Formula  Space group  System  Theory  Remark  Result
hexagonal W$_{3}$TiS$_{8}$  No. 187  -  DFT (LDA)  -  D(E) averaged from about 0.4 eV below to about 0.4 eV above E$_{F}$ 0.152 states/eV per atom
trigonal ZrNbC  No. 164  pressure: 10 GPa  DFT-PBEsol  -  D(E) averaged from about 0.4 eV below to about 0.4 eV above E$_{F}$ 0.707 states/eV per atom
monoclinic Fe$_{10}$CoPd  No. 12  +1% uniaxial deformation along [010]  DFT-PBEsol  -  D(E) averaged from about 0.4 eV below to about 0.4 eV above E$_{F}$ 0.853 states/eV per atom; spin polarisation near the Fermi level -8.43 %; largest on-site spin moment 2.720 Bohr magnetons; energy relative to the unstrained structure 0.507 meV/atom; uniaxial stress (tension positive) 1.393 GPa
tetragonal Au$_{2}$ZnGa$_{3}$  No. 115  -  PBEsol+D3(BJ)  -  D(E) averaged from about 0.4 eV below to about 0.4 eV above E$_{F}$ 0.336 states/eV per atom
monoclinic NbW$_{2}$Mo$_{8}$  No. 12  -0.8% biaxial strain parallel to (010)  DFT-PBEsol  -  D(E) averaged from about 0.4 eV below to about 0.4 eV above E$_{F}$ 0.546 states/eV per atom; energy relative to the unstrained structure 3.490 meV/atom; average in-plane stress (σ$_{xx}$ + σ$_{yy}$)/2 (tensile > 0) -4.472 GPa
tetragonal Ta$_{2}$NbWCo$_{8}$  No. 115  -  PBEsol+SOC  -  D(E) averaged from about 0.4 eV below to about 0.4 eV above E$_{F}$ 1.530 states/eV per atom
Cu3Au-type PtNi$_{3}$  -  ferromagnetic  HSEsol  -  D(E) averaged from about 0.4 eV below to about 0.4 eV above E$_{F}$ 0.583 states/eV per atom; spin polarisation near the Fermi level -65.15 %; largest on-site spin moment 1.032 Bohr magnetons
RuFeIr6  P4/mmm  -  DFT-r2SCAN  -  D(E) averaged from about 0.4 eV below to about 0.4 eV above E$_{F}$ 0.855 states/eV per atom; largest on-site spin moment 3.202 Bohr magnetons
orthorhombic BaFePtP$_{2}$  No. 22  -  DFT-r2SCAN  -  D(E) averaged from about 0.4 eV below to about 0.4 eV above E$_{F}$ 0.557 states/eV per atom; largest on-site spin moment 2.407 Bohr magnetons
Sr4Ir4Ga2SiGe  I4mm  +1.2% uniaxial strain along [100]  DFT-PBEsol  -  D(E) averaged from about 0.4 eV below to about 0.4 eV above E$_{F}$ 0.474 states/eV per atom; energy relative to the unstrained structure 1.479 meV/atom; uniaxial stress (tension positive) 1.785 GPa
tetragonal CaAg$_{2}$Se$_{4}$  No. 88  -  LAK  -  D(E) averaged from about 0.4 eV below to about 0.4 eV above E$_{F}$ 0.237 states/eV per atom
Zr3Sc3Rh4In6  Amm2  at 4 GPa  DFT-r2SCAN  -  D(E) averaged from about 0.4 eV below to about 0.4 eV above E$_{F}$ 0.539 states/eV per atom
monoclinic La$_{3}$Y$_{3}$P$_{2}$As$_{4}$  No. 5  -1.5% uniaxial deformation along [010]  DFT-PBEsol  -  D(E) averaged from about 0.4 eV below to about 0.4 eV above E$_{F}$ 0.168 states/eV per atom; energy relative to the unstrained structure 1.906 meV/atom; uniaxial stress (tension positive) -1.570 GPa
Mn4Fe8CoNi  C2  -  DFT-r2SCAN  doubtful: the result may owe much to the strain of another method's geometry  D(E) averaged from about 0.4 eV below to about 0.4 eV above E$_{F}$ 0.994 states/eV per atom; spin polarisation near the Fermi level -9.19 %; largest on-site spin moment 3.079 Bohr magnetons
triclinic NiPtCu$_{12}$  No. 2  -  DFT-PBEsol  -  D(E) averaged from about 0.4 eV below to about 0.4 eV above E$_{F}$ 0.432 states/eV per atom
hexagonal Sc$_{5}$In$_{3}$  No. 193  -  DFT-r2SCAN  -  D(E) averaged from about 0.4 eV below to about 0.4 eV above E$_{F}$ 0.990 states/eV per atom
V3NbHf2N6  P3m1  -  DFT-r2SCAN  -  D(E) averaged from about 0.4 eV below to about 0.4 eV above E$_{F}$ 0.561 states/eV per atom
rhombohedral MgMn$_{2}$O$_{4}$  No. 160  -  DFT (LDA)  not the ground state  D(E) averaged from about 0.4 eV below to about 0.4 eV above E$_{F}$ 0.579 states/eV per atom; spin polarisation near the Fermi level -24.11 %; largest on-site spin moment 4.193 Bohr magnetons
rhombohedral Mg$_{2}$ScPd$_{9}$  No. 166  pressure: 16 GPa  DFT-r2SCAN  -  D(E) averaged from about 0.4 eV below to about 0.4 eV above E$_{F}$ 0.560 states/eV per atom
monoclinic Au$_{3}$Ga$_{3}$S$_{3}$Te$_{2}$Se  No. 8  -  DFT-r2SCAN  -  D(E) averaged from about 0.4 eV below to about 0.4 eV above E$_{F}$ 0.216 states/eV per atom
orthorhombic Co$_{6}$CdHg$_{2}$Si$_{3}$  No. 65  -  EV93  -  D(E) averaged from about 0.4 eV below to about 0.4 eV above E$_{F}$ 0.683 states/eV per atom
tetragonal Ir$_{12}$Co$_{2}$Ni  No. 87  +1.6% biaxial strain parallel to (001)  DFT-r2SCAN  -  D(E) averaged from about 0.4 eV below to about 0.4 eV above E$_{F}$ 0.969 states/eV per atom; spin polarisation near the Fermi level -9.71 %; largest on-site spin moment 2.014 Bohr magnetons
hexagonal Ca$_{5}$Ir$_{3}$S$_{12}$  No. 189  +1.6% uniaxial deformation along [1$\bar{1}$00]  DFT-HSE06  -  D(E) averaged from about 0.4 eV below to about 0.4 eV above E$_{F}$ 0.402 states/eV per atom
Ta2V2HfCr7Mo4  I-42m  -  SCAN  -  D(E) averaged from about 0.4 eV below to about 0.4 eV above E$_{F}$ 0.751 states/eV per atom